First-principles data

When Tl6NI3 (Fm-3m, #225) is calculated with PET-MAD-S 1.6 (machine-learned potential), the formation energy per atom is -0.10 eV/atom.